Simulation summary

Cu(111) slab with an adatom, reaction Cu(hfac)(PMe3)* → Cu(hfac)(PMe3)(g) at the added Cu atom (originally bonded to 3 Cu), 1.37 nm² supercell by r²SCAN+rVV10 (remark: not checked against measurements; a state may be metastable) => desorption energy of the etching product 2.10 eV
a-InGaZnO4 (low density, 4.75 g/cc), O atom (bonded to 1 In and 2 Ga; 3.09 Å from the defect) at interstitial H (charge -1; as a hydroxyl; nearest metals Ga at 2.5 Å, Zn at 2.7 Å, In at 2.8 Å, In at 3.1 Å and In at 3.1 Å) by HSE06 on r²SCAN geometries (remark: such values missed their lab check; a learned potential made the glass; metals trap two of the electrons, and in HSE06 such forms are almost never as stable as charge +1; includes a lasting rearrangement of the glass) => C_Q(¹⁷O) 6.04 MHz
the reaction SiBrCl* → SiCl* + Br* on Si/Ti-terminated C54-TiSi2(131) (axes a < b < c) by RPBE//rev-vdW-DF2 (remark: not checked against measurements) => reaction energy at infinite separation of the adsorbed species -0.35 eV
N on the O site of o-Hf0.5Zr0.5O2 sandwiched between TiN(111) electrodes having 5.6 more O per nm², mixed Ti/Zr site (3 Ti, 1 Zr), 1.3 Å from the electrode's outermost plane at interface 2, 6.3×10¹³ cm⁻² by r2SCAN meta-GGA (remark: one site in one model; the oxide holds a little charge at the Fermi level; only its sign was checked against measurements) => change in electron barrier height, ΔΦ_B,n (positive = higher EWF) 0.07 eV
SiCl3_ads → SiCl2_ads + Cl_ads on silicon-terminated CoSi2(111) by r²SCAN+rVV10//rev-vdW-DF2 (remark: not checked against measurements) => reaction energy at infinite separation of the adsorbed species -0.09 eV
vacuum-separated Hf0.5Zr0.5O2 (-111) slab containing 8 cation layers and constructed from the monoclinic structure (space group P21/c), alternating Hf and Zr planes, 4 H2O adsorbed per 44 Å² cell on each surface by r²SCAN+rVV10 (remark: not checked against measurements; some molecules are loosely bound and turn easily; sensitive to the arrangement of H) => effective coordination number (ECN) in cation layer 7, counting from the face with higher E_vac 6.8, effective coordination number (ECN) in cation layer 8, counting from the face with higher E_vac 6.7
the gas-phase reaction Rh(iPr-amd)(chd) → Rh(chd) + iPr-amd, chd: 1,3-cyclohexadiene, iPr-amd: N,N'-diisopropylacetamidinato by PBE0-D3(BJ) (remark: not checked against measurements; a structure keeps a stray imaginary mode) => DH_298 (bond dissociation enthalpy) 404.9 kJ/mol, entropy of reaction at 298 K and 1 bar 216 J/(mol K)
α-cristobalite SiO2(101) with a single-silanol density of 4.9 nm⁻², band of the antisymmetric N-C stretch of CH3 bonded to N (mixed with the rock of CH3 bonded to N; skeletal bend at Si bonded to two C, N and O; one mode per cell) at the reacting site after the step O-H* + SiMe2(NMe2)2 → O-SiMe2(NMe2)* + HNMe2, 1.6 nm² surface cell by r²SCAN+rVV10 (remark: such values missed their lab check in r2SCAN+rVV10; the product may have lower forms) => harmonic frequency 1152 cm-1
the second intermediate in the aqueous cleavage of the Si-O bond of SiH2(OH)-OSiH3 (a cluster model of hydrogen silsesquioxane) by HF with H3O⁺, 3 further explicit waters, etchant at 1 mol/L, its parts already together, associative path; at this point: adduct by B3LYP-D4/C-PCM => r(Si–O_leaving) 1.844 Å, interatomic distance between Si and F in the new bond 1.734 Å, new bond–leaving group bond angle 179 degrees
O-precovered Ru(0001) (0.25 ML, hcp sites, 2×2), C atom (bonded to H, N and C; one of 2 alike) of intact adsorbed pyridine, coverage = 0.99/nm2 by r²SCAN ΔSCF on r²SCAN+rVV10 geometries (remark: not checked against measurements) => core-level C 1s binding-energy shift (relative to C bonded to H, N and C in gaseous pyridine, after adding the adsorbate-free surface's work function) -1.11 eV, initial-state part of the C 1s shift (relative to C bonded to H, N and C in gaseous pyridine, after adding the adsorbate-free surface's work function) 1.62 eV, final-state (screening) part of the C 1s shift (relative to C bonded to H, N and C in gaseous pyridine, after adding the adsorbate-free surface's work function) -2.73 eV
Cu on Ti's site in amorphous Ti38B25N37, mean over sites by RPBE on r²SCAN geometries (remark: not checked against measurements; a learned potential made the glass; sites were chosen for an easy hop of the host's atom) => solute–vacancy binding energy for an adjacent Ti vacancy (positive = attraction) 0.00 eV, energy barrier for hopping into an adjacent Ti vacancy 0.32 eV, ΔQ relative to Ti self-diffusion (ΔE_m − E_b, vacancy mechanism, E_b > 0 for attraction) -0.68 eV
amorphous multicomponent oxide with In, Ga and Zn cations in a mole ratio of 3:1:2, Zn atom (bonded to 4 O; 2.86 Å from the defect) at interstitial H (charge +1; as a hydroxyl; nearest metals Ga at 2.7 Å, In at 2.8 Å, In at 2.8 Å, In at 2.8 Å and Zn at 2.9 Å) by LAK on r²SCAN geometries (remark: such values missed their lab check; a learned potential made the glass; includes a lasting rearrangement of the glass) => ⁶⁷Zn quadrupolar coupling constant C_Q 42.0 MHz
neutral Rb atom interacting with a neutral Cd atom in vacuum, lowest state found, impact parameter b = 0, vs. E_cm by scalar-relativistic Hartree-Fock (remark: not checked against measurements) => r_min(E = 1000 eV) 0.679 Å, r_min(E = 3000 eV) 0.4775 Å
TiN in Fm-3m, in tension along [210], other stresses relaxed by RPBE (remark: past the first instability in r2SCAN) => tensile stress (true) at 12.5% extension 31.1 GPa, tensile stress (true) at 15% extension 31.7 GPa, tensile stress (true) at 17.5% extension 31.1 GPa
amorphous multicomponent oxide with In, Ga and Zn cations in a mole ratio of 1:2:1, O atom (bonded to 2 Ga and 1 Zn; 3.49 Å from the defect) at interstitial H (charge -1; as a hydroxyl; nearest metals Ga at 2.5 Å, Ga at 2.6 Å, Ga at 2.6 Å, In at 2.7 Å and Ga at 3.4 Å) by r2SCAN meta-GGA (remark: not checked against measurements; a learned potential made the glass; metals trap two of the electrons, and in HSE06 such forms are almost never as stable as charge +1; includes a lasting rearrangement of the glass; without the cell's charged background, about 0.2 eV higher per unit of positive charge; with the core hole its sign may differ) => O 1s XPS binding energy shift (initial-state approximation) referenced to the mean of all O sites in the defect-free film 0.04 eV, initial-state O 1s core-level binding energy shift relative to the same atom in the defect-free structure -0.12 eV
gaseous Mo(EtCp)2H, name: bis(ethylcyclopentadienyl)hydridomolybdenum by r²SCAN-D4//ωB97X-D3(BJ) (remark: not checked against measurements; a ground state's spin is unsure) => adiabatic IP 5.78 eV
amorphous multicomponent oxide with In, Ga and Zn cations in a mole ratio of 10:1:1, In atom (bonded to 6 O at 2.07 to 2.58 Å), quenched sample no. 2, free of defects by HSE06 on r²SCAN geometries (remark: such values missed their lab check, which had only other elements; a learned potential made the glass) => ¹¹⁵In nuclear quadrupole coupling constant (C_Q) 304 MHz
beta-Ga2O3, O monovacancy, 3-fold Ga-coordinated O site, mean distance 1.91 Å, total magnetic moment 1 μB for q = +1 and 0 μB for q = 0, metastable configuration for q = 0 by HSE06 hybrid DFT (remark: one charge is never the lowest (negative U); the host also self-traps holes; such barriers missed their lab check, and real ones can be far lower) => classical thermal barrier for hole capture from the 1D configuration-coordinate model, starting charge state 0 0.42 eV, activation barrier for capture of a hole at charge 0, Marcus model 0.43 eV
one potassium atom on an unsupported, defect-free monolayer of 1H-TaS2, adatom at its binding site by rev-vdW-DF2 => net Bader charge of K 0.88 e, Hirshfeld spin moment of K 0.00 μB, total spin moment M_tot 0 μB, nearest-neighbour K–S distance 3.06 Å
Si(OEt)4 adsorbed on bare RuAl(110), coverage 1.00 per nm², reacted: split into SiC6H15O3 (on Al and Ru) and C2H5O (on Al and Ru), 1 Si-O bond opened by vdW-DF2 (remark: the same calculation in r2SCAN+rVV10 missed its lab check; other products may be lower) => energy of reactive adsorption from the gas phase, negative for exothermic adsorption -1.14 eV
CH3N(CH3)CHCHN(CH3)CH3* + O* → CH3N(CH3)CHCN(CH3)CH3* + OH* on Co(0001) by RPBE//rev-vdW-DF2 => reaction barrier referenced to the separately adsorbed reactants 0.97 eV
the aqueous reaction Br2 + In(OH)2(NH2)(H2O) → NH2Br + InBr(OH)2(H2O), undissociated molecules at 1 mol/L in pure water, no explicit solvent by r²SCAN-D4/SMD//B3LYP-D4 (remark: checked against only a few measurements) => Gibbs free energy change for the reaction at 25 °C -24.8 kJ/mol
diamond cubic Si in Fd-3m, interstitial F by r²SCAN with HSE06 band edges (remark: a lower state may be missing) => transition level (+1/−1) above E_v 0.79 eV, transition level (+1/−1) below E_c 0.35 eV
Ta in Im-3m, free-standing 3.04 nm thick (110) film, 13 atomic layers, 300 K, current along [1-1-1] by PBEsol + non-self-consistent spin-orbit coupling on rescaled r²SCAN geometries (remark: not checked against measurements; a lower magnetic state may have been missed) => ballistic conductance divided by width (G_b/W) 54.6 G₀/nm, ballistic conductance per unit area 1.40 ×10¹⁵ S/m², ballistic conductance per area normalized to the bulk value 0.773, conductivity ratio σ/σ_bulk assuming equal, constant relaxation times 0.627
a-Al2O3 (7.2 F/nm²), O atom (bonded to C, and to Al of the surface) of intact adsorbed acetic acid, coverage = 0.90/nm2 by r²SCAN ΔSCF on r²SCAN+rVV10 geometries (remark: not checked against measurements; one small patch, and a learned potential made the glass; the surface is metastable, as it has a lower form) => O 1s core-level shift (CLS) from the line of O bound to C in gas-phase AcOH 1.90 eV, O 1s binding-energy shift excluding final-state relaxation, relative to O bound to C in gaseous AcOH 2.88 eV, final-state contribution to the O 1s core-level shift relative to O bonded to C in gas-phase AcOH -0.98 eV
fluorine substituting for oxygen in amorphous indium gallium zinc oxide (In:Ga:Zn = 4:1:1), charge +1, as a fluoride ion, with F bonded to Ga at 2.14 Å, Zn at 2.30 Å, In at 2.37 Å, In at 2.46 Å by r2SCAN meta-GGA (remark: a learned potential made the glass) => highest harmonic vibrational frequency of the defect atoms (host fixed) 300 cm-1, Bader charge of that F -0.82 e
Sn_In defect in a free-standing InSe monolayer by HSE06 hybrid DFT (remark: such sites, shapes and spins missed their lab check) => μ_spin, net, at charge +1 0.0 μB, nearest-neighbour Sn–Se distance in charge state +1 2.60 Å, net Bader charge of Sn in the +1 charge state 0.84 e, μ_spin, net, at charge 0 1 μB, nearest-neighbour Sn–Se distance in charge state 0 2.66 Å, net Bader charge of Sn in the 0 charge state 0.77 e
elementary step SiCl2* → SiCl* + Cl* on CO-covered Rh(111) with 7.9 preadsorbed CO per nm², supercell area of 1.01 nm² by harmonic transition-state theory on rev-vdW-DF2 (remark: this method missed its lab check on clean surfaces' barriers; any barrier to entering the layer is left out) => common logarithm of the reaction probability per surface collision from the gas phase at 300 °C, layer blocking not included 0.0
tellurium grain-boundary diffusion along the CSL Σ5 (210)[001] symmetric tilt boundary in face-centred cubic silver by DFT (PBEsol) (remark: the same calculation in r2SCAN missed its lab check; may depend on the cell's width) => diffusion barrier of the Te_AgV_Ag pair along [001] 0.57 eV
bare monoclinic HfO2(-111), C atom (in C5HF6O2; bonded to 3 F and C; C-F 1.34 to 1.35 Å, C-C 1.55 Å) of reacted hexafluoroacetylacetone (enol) (split into C5HF6O2 (on Hf) and H (on O)), coverage 0.76 per nm² by r²SCAN on r²SCAN+rVV10 geometries (remark: other products may be lower) => net Bader charge of the carbon atom in the ground state 1.86 e, q_Bader(C) with the core hole (hole charge included) 0.92 e, Bader electrons gained by the adsorbate upon core-hole creation (overestimates the charge transfer) 0.12
4H-SiC, Ti in an interstitial position, 4H polytype, charge +3, spin 1/2, about Cs symmetry, nucleus: Ti with 6 C at 1.96 to 2.42 Å and 6 Si at 2.23 to 2.54 Å, part of the defect and with the most spin by PBEsol on HSE06 geometries (remark: not checked against measurements; a mean over unlike nuclei or directions) => e²qQ/h of ⁴⁷Ti 34.0 MHz
amorphous multicomponent oxide with In, Ga and Zn cations in a mole ratio of 5:1:6, In atom (bonded to 6 O; to 5 O without the defect; 3.76 Å from the defect) at an O vacancy (charge 0; the missing O was bonded to 1 In, 1 Ga and 1 Zn; nearest metals Ga at 1.5 Å, Zn at 1.7 Å, In at 2.4 Å, Zn at 3.2 Å and In at 3.7 Å) by r2SCAN meta-GGA (remark: not checked against measurements; a learned potential made the glass; with the core hole its sign may differ) => In 1s XPS binding energy shift (initial-state approximation) referenced to the mean of all In sites in the defect-free film 0.17 eV, initial-state In 1s core-level binding energy shift relative to the same atom in the defect-free structure -0.10 eV